Relaxed structures from a DFT study of these cases:
- the reaction Ga(OiPr)2* + F* + iPrOH(g) → Ga(OiPr)3* + HF(g) at a top Ga atom (originally bonded to 5 F) on GaF3(01-12) at its fivefold site
- the reaction Ga(OiPr)3* → Ga vacancy + Ga(OiPr)3(g) at a top Ga atom (originally bonded to 5 F) on GaF3(01-12) at its fivefold site
- the reaction Ga* + 3 F* → Ga vacancy + GaF3(g) at a top Ga atom (originally bonded to 5 F) on GaF3(01-12) at its fivefold site
- the reaction Ga* + 3 F* + 3 iPrOH(g) → Ga vacancy + Ga(OiPr)3(g) + 3 HF(g) at a top Ga atom (originally bonded to 5 F) on GaF3(01-12) at its fivefold site
- the vacancy left by removing a top Ga atom (originally bonded to 5 F) and 3 F on GaF3(01-12) at its fivefold site
- the etch reaction GaF3(s) + 3 iPrOH(g) → Ga(OiPr)3(g) + 3 HF(g) of bulk GaF3 (R-3c)
- a top Ga atom (originally bonded to 5 F) carrying 2 OiPr (the surface has 2 F fewer) on GaF3(01-12) at its fivefold site
- a top Ga atom (originally bonded to 5 F) carrying 3 OiPr (the surface has 3 F fewer) on GaF3(01-12) at its fivefold site

They can include metastable forms and reference structures, such as a clean host or a free molecule. Learned potentials proposed many of the starting structures, and made any amorphous part.

A slab (C9F141Ga48H21O3), relaxed in r2SCAN+rVV10 with the first 56 atoms held:
222
Lattice="14.2072 0 0 0.9766 14.1736 0 0 0 30" pbc="T T F"
F 6.819 0.623 6
F 13.922 0.623 6
F 3.511 4.167 6.001
F 10.614 4.166 6
F 7.306 7.71 6
F 14.411 7.71 6
F 3.999 11.253 6
F 11.103 11.253 6
F 2.131 0.551 7.268
F 9.235 0.551 7.268
F 4.355 1.89 7.332
F 11.459 1.89 7.331
F 5.927 4.095 7.269
F 13.031 4.095 7.268
F 1.047 5.433 7.332
F 8.151 5.433 7.331
F 2.62 7.638 7.269
F 9.723 7.638 7.268
F 4.843 8.977 7.332
F 11.947 8.977 7.331
F 6.415 11.182 7.269
F 13.519 11.181 7.269
F 1.536 12.52 7.332
F 8.639 12.52 7.331
Ga 0.254 0.226 7.605
Ga 7.357 0.226 7.605
Ga 4.05 3.77 7.606
Ga 11.153 3.77 7.605
Ga 0.742 7.313 7.606
Ga 7.846 7.313 7.605
Ga 4.538 10.857 7.606
Ga 11.642 10.857 7.605
Ga 3.792 0.278 8.02
Ga 10.896 0.278 8.02
Ga 0.484 3.821 8.02
Ga 7.588 3.821 8.02
Ga 4.28 7.365 8.02
Ga 11.384 7.365 8.02
Ga 0.973 10.908 8.02
Ga 8.076 10.908 8.02
F 7.137 2.047 8.249
F 14.241 2.047 8.249
F 2.252 3.317 8.225
F 9.355 3.317 8.225
F 3.829 5.591 8.25
F 10.933 5.591 8.249
F 6.048 6.86 8.226
F 13.151 6.86 8.225
F 7.626 9.134 8.249
F 14.729 9.134 8.25
F 2.74 10.403 8.226
F 9.844 10.403 8.225
F 4.318 12.678 8.249
F 11.421 12.678 8.249
F 6.536 13.947 8.225
F 13.639 13.947 8.225
F 12.172 10.529 9.448
F 4.585 3.442 9.456
F 11.656 3.447 9.489
F 1.245 7.033 9.508
F 8.314 7.026 9.509
F 5.067 10.536 9.466
F 1.765 14.068 9.461
F 8.857 14.062 9.46
F 3.413 0.878 9.711
F 10.512 0.86 9.713
F 7.228 4.434 9.704
F 14.323 4.409 9.707
F 3.946 7.999 9.702
F 10.984 7.951 9.704
F 7.696 11.493 9.716
F 14.79 11.554 9.691
F 8.124 2.228 10.843
F 2.482 4.414 10.843
F 13.332 7.964 10.769
F 1.547 9.375 10.785
F 12.874 0.846 10.857
F 5.767 0.883 10.857
F 1.035 2.226 10.866
F 9.593 4.407 10.91
F 11.932 5.748 10.922
F 4.84 5.794 10.898
F 2.955 11.548 10.858
F 10.048 11.514 10.851
F 5.297 12.88 10.884
F 12.391 12.856 10.879
F 6.255 7.983 10.984
F 8.595 9.319 10.965
Ga 0.478 0.461 11.203
Ga 7.577 0.466 11.202
Ga 4.276 4.015 11.2
Ga 4.747 11.101 11.206
Ga 11.853 11.076 11.19
Ga 11.4 3.979 11.281
Ga 8.072 7.536 11.315
Ga 0.929 7.593 11.322
Ga 1.199 11.075 11.43
Ga 11.128 0.45 11.474
Ga 4.024 0.482 11.474
Ga 0.734 4.022 11.473
Ga 7.834 4.006 11.453
Ga 11.651 7.543 11.46
Ga 4.487 7.572 11.47
Ga 8.304 11.109 11.481
F 9.316 0.038 11.842
F 3.747 2.302 11.848
F 13.156 3.52 11.815
F 6.018 3.568 11.788
F 0.422 5.813 11.84
F 2.738 7.125 11.812
F 9.838 7.065 11.78
F 11.338 9.388 11.805
F 6.488 10.706 11.847
F 13.601 10.704 11.819
F 0.944 12.918 11.85
F 8.007 12.942 11.83
F 2.22 0.065 11.855
F 10.837 2.248 11.852
F 7.514 5.813 11.856
F 4.219 9.406 11.867
F 0.611 8.295 12.917
F 7.2 1.113 12.972
F 14.278 1.114 12.977
F 3.898 4.637 12.977
F 4.358 11.744 12.987
F 11.462 11.711 12.985
F 11.136 4.474 13.088
F 7.71 8.09 13.127
F 4.547 0.129 13.247
F 11.671 0.077 13.247
F 1.245 3.607 13.225
F 8.363 3.633 13.194
F 12.261 7.291 13.211
F 1.752 10.803 13.234
F 8.848 10.845 13.242
F 4.933 7.27 13.321
F 10.127 8.4 13.907
F 6.292 4.574 14.289
F 1.783 5.918 14.444
F 13.839 11.614 14.395
F 6.731 11.736 14.413
F 9.598 1.032 14.493
F 2.491 1.109 14.475
F 4.9 2.43 14.492
F 12.028 2.382 14.475
F 8.629 6.019 14.453
F 9.159 13.118 14.474
F 2.056 13.202 14.522
Ga 4.507 4.234 14.636
F 13.424 4.734 14.642
F 5.379 9.551 14.592
Ga 7.777 0.738 14.658
Ga 0.68 0.878 14.663
F 12.324 9.531 14.736
Ga 4.95 11.348 14.657
Ga 12.012 11.357 14.667
Ga 8.55 7.856 14.823
Ga 11.6 4.154 14.899
Ga 1.472 11.48 14.947
Ga 8.052 4.259 15.002
Ga 1.097 4.398 15.029
Ga 11.582 7.764 14.96
H 14.555 9.326 15.031
Ga 4.295 0.68 15.086
Ga 11.414 0.678 15.069
F 11.114 5.972 15.064
Ga 5.031 7.691 15.122
Ga 8.521 11.391 15.078
F 9.821 3.69 15.283
H 1.194 7.823 15.278
F 3.263 10.898 15.317
F 6.137 0.235 15.365
F 13.304 0.303 15.415
F 7.571 2.386 15.419
F 2.915 3.762 15.433
F 8.091 9.577 15.381
F 10.381 10.97 15.437
F 0.546 2.528 15.455
F 4.541 5.866 15.506
F 4.764 13.005 15.451
F 11.977 13 15.475
F 6.79 7.434 15.57
C 0.786 8.686 15.803
O 12.966 7.33 16.204
F 9.942 7.841 16.158
F 3.926 8.256 16.333
H 1.604 9.176 16.335
F 7.588 4.754 16.62
F 1.027 11.607 16.623
F 3.934 1.206 16.715
F 11.077 1.15 16.722
F 8.142 11.958 16.688
O 12.014 4.257 16.772
O 0.661 4.929 16.825
C 13.965 8.262 16.823
H 12.685 10.017 16.982
Ga 13.172 5.663 17.092
H 10.421 3.133 17.403
H 3.402 5.118 17.419
H 2.333 2.751 17.504
H 9.764 5.552 17.455
H 14.486 7.634 17.553
C 13.258 9.335 17.613
C 11.062 3.875 17.866
H 2.461 6.514 17.946
C 1.404 4.631 18.085
C 2.664 5.46 18.14
H 13.999 9.936 18.141
H 0.683 2.602 18.155
C 1.626 3.144 18.234
C 10.259 5.078 18.3
H 12.581 8.885 18.338
H 12.408 2.363 18.573
H 10.879 5.808 18.823
F 13.134 6.195 18.774
H 0.727 4.969 18.872
C 11.867 3.224 18.963
H 9.474 4.749 18.983
H 3.102 5.373 19.136
H 2.042 2.955 19.225
H 12.559 3.932 19.426
H 11.185 2.87 19.739

A slab (C9F141Ga48H21O3), relaxed in r2SCAN+rVV10 with the first 56 atoms held:
222
Lattice="14.2072 0 0 0.9766 14.1736 0 0 0 30" pbc="T T F"
F 6.819 0.623 6
F 13.922 0.623 6
F 3.511 4.167 6.001
F 10.614 4.166 6
F 7.306 7.71 6
F 14.411 7.71 6
F 3.999 11.253 6
F 11.103 11.253 6
F 2.131 0.551 7.268
F 9.235 0.551 7.268
F 4.355 1.89 7.332
F 11.459 1.89 7.331
F 5.927 4.095 7.269
F 13.031 4.095 7.268
F 1.047 5.433 7.332
F 8.151 5.433 7.331
F 2.62 7.638 7.269
F 9.723 7.638 7.268
F 4.843 8.977 7.332
F 11.947 8.977 7.331
F 6.415 11.182 7.269
F 13.519 11.181 7.269
F 1.536 12.52 7.332
F 8.639 12.52 7.331
Ga 0.254 0.226 7.605
Ga 7.357 0.226 7.605
Ga 4.05 3.77 7.606
Ga 11.153 3.77 7.605
Ga 0.742 7.313 7.606
Ga 7.846 7.313 7.605
Ga 4.538 10.857 7.606
Ga 11.642 10.857 7.605
Ga 3.792 0.278 8.02
Ga 10.896 0.278 8.02
Ga 0.484 3.821 8.02
Ga 7.588 3.821 8.02
Ga 4.28 7.365 8.02
Ga 11.384 7.365 8.02
Ga 0.973 10.908 8.02
Ga 8.076 10.908 8.02
F 7.137 2.047 8.249
F 14.241 2.047 8.249
F 2.252 3.317 8.225
F 9.355 3.317 8.225
F 3.829 5.591 8.25
F 10.933 5.591 8.249
F 6.048 6.86 8.226
F 13.151 6.86 8.225
F 7.626 9.134 8.249
F 14.729 9.134 8.25
F 2.74 10.403 8.226
F 9.844 10.403 8.225
F 4.318 12.678 8.249
F 11.421 12.678 8.249
F 6.536 13.947 8.225
F 13.639 13.947 8.225
F 4.581 3.438 9.462
F 11.691 3.417 9.451
F 1.241 7.017 9.509
F 8.309 7.01 9.496
F 5.073 10.53 9.458
F 12.136 10.581 9.501
F 1.763 14.087 9.469
F 8.856 14.072 9.464
F 3.414 0.885 9.711
F 10.524 0.868 9.716
F 7.21 4.408 9.712
F 14.297 4.417 9.7
F 3.934 7.993 9.7
F 10.985 7.954 9.695
F 7.712 11.504 9.714
F 14.81 11.554 9.694
F 9.575 4.398 10.837
F 11.944 5.749 10.842
F 13.334 7.947 10.788
F 1.561 9.357 10.787
F 2.965 11.548 10.833
F 5.766 0.893 10.855
F 12.885 0.881 10.878
F 1.013 2.235 10.914
F 8.123 2.228 10.865
F 2.479 4.398 10.853
F 4.841 5.78 10.892
F 10.06 11.533 10.926
F 5.303 12.882 10.872
F 12.4 12.869 10.93
F 6.253 7.966 10.956
F 8.589 9.309 10.95
Ga 0.47 0.446 11.222
Ga 7.571 0.459 11.213
Ga 4.285 4.008 11.207
Ga 11.385 3.999 11.189
Ga 4.748 11.099 11.196
Ga 8.07 7.529 11.298
Ga 0.936 7.601 11.312
Ga 11.865 11.087 11.317
Ga 0.715 4.029 11.439
Ga 1.214 11.07 11.436
Ga 4.03 0.475 11.472
Ga 11.126 0.464 11.481
Ga 7.839 3.998 11.469
Ga 11.64 7.54 11.454
Ga 4.492 7.567 11.46
Ga 8.309 11.105 11.475
F 9.829 7.021 11.728
F 2.224 0.062 11.844
F 10.846 2.298 11.83
F 6.023 3.57 11.828
F 13.13 3.574 11.847
F 2.748 7.092 11.807
F 11.317 9.357 11.792
F 6.487 10.696 11.821
F 13.639 10.661 11.815
F 7.994 12.944 11.834
F 9.312 0.066 11.851
F 3.749 2.3 11.859
F 0.443 5.797 11.865
F 7.515 5.798 11.854
F 4.224 9.397 11.86
F 0.948 12.919 11.861
F 0.64 8.186 12.947
F 0.12 1.08 13.037
F 7.169 1.125 12.98
F 3.918 4.638 12.997
F 11.012 4.635 12.963
F 4.373 11.747 12.971
F 7.684 8.042 13.108
F 11.586 11.665 13.112
F 4.553 0.124 13.25
F 11.697 0.174 13.232
F 8.416 3.644 13.222
F 1.321 3.694 13.229
F 12.188 7.134 13.206
F 1.82 10.792 13.187
F 8.811 10.811 13.226
F 4.934 7.238 13.303
F 10.091 8.324 13.844
F 12.287 9.488 14.34
F 9.56 1.101 14.433
F 6.34 4.573 14.364
F 8.756 5.977 14.43
F 6.729 11.728 14.386
F 2.45 0.981 14.455
F 4.9 2.407 14.518
F 11.969 2.433 14.455
F 13.43 4.447 14.547
F 5.44 9.507 14.531
F 13.902 11.688 14.459
F 9.112 13.131 14.495
Ga 4.559 4.208 14.648
Ga 11.588 4.231 14.633
Ga 4.961 11.301 14.631
Ga 0.663 0.629 14.707
Ga 7.758 0.747 14.662
Ga 8.545 7.818 14.796
F 2.023 13.002 14.764
Ga 11.583 7.821 14.926
Ga 12.099 11.268 14.932
Ga 1.032 4.073 15.026
Ga 8.137 4.257 15.05
Ga 1.43 11.127 15.004
Ga 4.273 0.632 15.095
Ga 11.344 0.696 15.059
Ga 5.057 7.678 15.101
Ga 8.509 11.358 15.055
F 2.893 3.746 15.333
F 0.725 9.359 15.268
F 3.326 10.788 15.301
F 10.296 10.895 15.347
F 11.833 13.085 15.341
F 6.124 0.27 15.407
F 13.233 0.28 15.44
F 7.618 2.41 15.437
F 9.973 3.794 15.398
F 11.511 5.912 15.355
F 8.059 9.52 15.37
F 4.459 5.857 15.468
F 6.804 7.326 15.523
F 4.78 12.954 15.456
F 0.585 2.339 15.557
F 1.054 5.424 16.101
F 9.959 7.754 16.089
F 12.835 7.97 16.241
F 3.979 8.269 16.319
F 3.837 1.169 16.699
F 11.055 1.265 16.692
F 7.715 4.792 16.657
O 12.586 10.708 16.697
F 8.096 11.892 16.676
O 1.084 11.188 16.825
Ga 14.075 9.582 16.926
H 2.548 12.559 17.243
H 10.465 12.446 17.431
H 10.056 9.927 17.609
H 3.385 10.268 17.819
C 1.922 11.86 17.81
H 14.017 6.892 17.949
H 2.255 7.336 17.855
H 12.059 13.11 17.862
C 11.916 10.95 18.007
C 11.328 12.336 18.088
H 11.36 8.869 18.19
H 14.575 13.312 18.197
C 10.909 9.857 18.282
O 14.365 8.869 18.506
C 2.805 10.861 18.526
H 12.732 10.869 18.733
C 1.023 12.636 18.748
C 1.764 7.091 18.798
C 14.499 7.454 18.754
H 1.885 6.019 18.971
H 2.193 10.181 19.12
H 10.977 12.49 19.11
H 3.493 11.389 19.188
H 10.543 9.966 19.305
H 14.618 11.948 19.336
H 1.626 13.224 19.442
H 2.263 7.632 19.605
H 12.73 7.432 19.989
C 13.786 7.167 20.061
H 13.86 6.108 20.315
H 14.235 7.748 20.869

A slab (C9F141Ga48H21O3), relaxed in r2SCAN+rVV10 with the first 56 atoms held:
222
Lattice="14.2072 0 0 0.9766 14.1736 0 0 0 30" pbc="T T F"
F 6.819 0.623 6
F 13.922 0.623 6
F 3.511 4.167 6.001
F 10.614 4.166 6
F 7.306 7.71 6
F 14.411 7.71 6
F 3.999 11.253 6
F 11.103 11.253 6
F 2.131 0.551 7.268
F 9.235 0.551 7.268
F 4.355 1.89 7.332
F 11.459 1.89 7.331
F 5.927 4.095 7.269
F 13.031 4.095 7.268
F 1.047 5.433 7.332
F 8.151 5.433 7.331
F 2.62 7.638 7.269
F 9.723 7.638 7.268
F 4.843 8.977 7.332
F 11.947 8.977 7.331
F 6.415 11.182 7.269
F 13.519 11.181 7.269
F 1.536 12.52 7.332
F 8.639 12.52 7.331
Ga 0.254 0.226 7.605
Ga 7.357 0.226 7.605
Ga 4.05 3.77 7.606
Ga 11.153 3.77 7.605
Ga 0.742 7.313 7.606
Ga 7.846 7.313 7.605
Ga 4.538 10.857 7.606
Ga 11.642 10.857 7.605
Ga 3.792 0.278 8.02
Ga 10.896 0.278 8.02
Ga 0.484 3.821 8.02
Ga 7.588 3.821 8.02
Ga 4.28 7.365 8.02
Ga 11.384 7.365 8.02
Ga 0.973 10.908 8.02
Ga 8.076 10.908 8.02
F 7.137 2.047 8.249
F 14.241 2.047 8.249
F 2.252 3.317 8.225
F 9.355 3.317 8.225
F 3.829 5.591 8.25
F 10.933 5.591 8.249
F 6.048 6.86 8.226
F 13.151 6.86 8.225
F 7.626 9.134 8.249
F 14.729 9.134 8.25
F 2.74 10.403 8.226
F 9.844 10.403 8.225
F 4.318 12.678 8.249
F 11.421 12.678 8.249
F 6.536 13.947 8.225
F 13.639 13.947 8.225
F 1.336 6.923 9.412
F 4.556 3.455 9.459
F 11.666 3.484 9.493
F 8.338 7.045 9.521
F 5.04 10.526 9.47
F 12.167 10.534 9.455
F 1.723 14.11 9.486
F 8.848 14.07 9.453
F 3.415 0.896 9.7
F 10.518 0.879 9.7
F 7.214 4.438 9.697
F 14.349 4.44 9.726
F 3.867 7.984 9.705
F 11.054 7.955 9.717
F 14.82 11.404 9.737
F 7.688 11.494 9.708
F 5.747 0.897 10.834
F 8.101 2.246 10.83
F 10.046 11.538 10.833
F 12.866 0.918 10.907
F 1.032 2.244 10.928
F 2.44 4.458 10.872
F 9.573 4.455 10.88
F 4.758 5.816 10.857
F 6.26 7.994 10.946
F 13.442 7.968 10.876
F 8.6 9.327 10.938
F 2.92 11.469 10.91
F 5.283 12.877 10.853
F 12.389 12.874 10.856
F 11.953 5.785 10.953
F 1.46 9.247 11.038
Ga 0.996 7.466 11.11
Ga 7.555 0.478 11.197
Ga 4.252 4.015 11.205
Ga 4.751 11.109 11.217
Ga 11.841 11.109 11.204
Ga 0.45 0.472 11.283
Ga 11.363 4.001 11.287
Ga 8.08 7.559 11.347
Ga 4.503 7.587 11.443
Ga 4.015 0.482 11.471
Ga 11.109 0.47 11.47
Ga 0.716 4.005 11.513
Ga 7.825 4.019 11.461
Ga 11.634 7.568 11.484
Ga 8.307 11.117 11.477
Ga 1.18 11.091 11.551
F 15.015 12.916 11.733
F 2.219 0.031 11.788
F 9.291 0.043 11.805
F 3.709 2.315 11.835
F 10.796 2.277 11.813
F 5.99 3.596 11.773
F 13.148 3.572 11.823
F 7.488 5.836 11.82
F 11.308 9.401 11.789
F 6.493 10.687 11.827
F 13.574 10.658 11.842
F 7.98 12.946 11.807
F 0.458 5.888 11.919
F 9.856 7.112 11.857
F 2.668 7.189 11.902
F 4.214 9.394 11.855
F 7.159 1.117 12.951
F 3.855 4.684 12.958
F 4.402 11.744 12.98
F 11.51 11.7 12.994
F 0.181 1.062 13.086
F 11.076 4.464 13.068
F 7.798 8.119 13.148
F 4.541 0.146 13.231
F 11.602 0.122 13.22
F 8.337 3.621 13.185
F 4.953 7.225 13.221
F 12.401 7.469 13.155
F 8.902 10.839 13.202
F 1.276 3.761 13.294
F 1.64 10.595 13.279
F 2.06 12.961 13.846
F 6.233 4.562 14.245
F 8.506 5.972 14.329
F 9.545 1.1 14.414
F 13.421 4.491 14.44
F 10.221 8.383 14.368
F 6.799 11.756 14.377
F 13.894 11.872 14.433
F 9.158 13.13 14.439
F 2.469 0.937 14.534
F 4.771 2.459 14.461
Ga 7.753 0.743 14.641
F 11.892 2.447 14.581
Ga 4.469 4.254 14.623
F 5.389 9.577 14.579
Ga 5.031 11.392 14.657
Ga 12.131 11.385 14.686
Ga 0.7 0.407 14.801
F 12.598 9.592 14.767
Ga 11.543 4.265 14.925
F 11.122 6.084 14.856
Ga 8.463 7.774 14.947
Ga 7.998 4.286 15.017
Ga 4.879 7.747 15.011
Ga 11.897 7.793 15.01
Ga 1.57 11.586 15.034
Ga 4.277 0.686 15.112
Ga 11.308 0.707 15.073
Ga 8.603 11.361 15.057
Ga 0.839 3.977 15.191
F 13.118 0.246 15.287
F 2.756 3.943 15.313
F 13.619 6.893 15.348
F 8.061 9.594 15.33
F 3.374 11.017 15.347
F 6.123 0.259 15.353
F 7.533 2.4 15.383
F 9.778 3.807 15.366
F 4.431 5.889 15.45
F 10.462 10.916 15.362
F 11.841 13.027 15.443
F 0.531 2.194 15.544
F 6.57 7.439 15.506
F 4.869 13.029 15.496
F 3.363 8.237 15.672
F 1.86 13.234 16.142
F 0.951 10.451 16.194
F 7.421 4.734 16.607
F 9.045 7.393 16.558
F 10.902 1.109 16.735
F 3.991 1.317 16.72
O 12.091 4.567 16.718
O 0.616 4.948 16.736
F 8.249 11.962 16.661
O 11.892 7.633 16.859
Ga 13.158 6.111 17.046
H 10.806 9.328 17.173
H 13.28 9.904 17.156
H 10.759 3.126 17.325
H 2.611 2.969 17.386
H 3.312 5.515 17.363
C 11.36 3.88 17.824
H 9.837 5.41 17.847
C 11.532 8.75 17.75
H 2.141 6.725 17.91
C 1.408 4.7 17.984
H 12.972 2.492 18.131
H 1.015 2.576 18.06
C 1.857 3.266 18.113
C 2.519 5.716 18.079
C 12.757 9.583 18.057
C 10.478 4.866 18.541
H 12.465 10.469 18.625
C 12.364 3.188 18.71
F 13.549 6.479 18.721
H 13.464 9.01 18.659
H 0.686 4.907 18.769
H 9.976 7.652 18.751
C 10.851 8.247 18.999
H 2.311 3.147 19.099
H 11.077 5.574 19.115
H 2.948 5.677 19.082
H 13.005 3.909 19.224
H 9.836 4.325 19.24
H 11.83 2.611 19.467
H 11.546 7.67 19.61
H 10.527 9.112 19.58
